Computed values

SiO2 (amorphous, surface OH: 4.1 nm⁻²), band of the rock of CH3 bonded to N (mixed with the antisymmetric deformation of CH3 bonded to N; the highest in wavenumber of 3 such; 2 modes per cell) at the reacting site before the step O-H* + O-Hf(C5H5)(NMe2)2* → (O)2Hf(C5H5)(NMe2)* + HNMe2 (earlier: HfCp(NMe2)3 binds at O-H and loses NMe2 as HNMe2), 1.5 nm² per periodic cell
functional: PBEsol
remark: not checked against measurements; one small patch, and a learned potential made the glass
IR intensity per cell with the field normal to the surface: 1.8 km/mol

Si(110) with an adlayer of H, band of the Si-H stretch of SiH bonded to three Si (2 modes per cell) at the reacting site before the step H* + H* → H2(g) (at two bonded surface atoms (Si-H and Si-H)), 1.3 nm² per periodic cell
functional: PBEsol
remark: not checked against measurements
IR intensity per cell with the field normal to the surface: 16 km/mol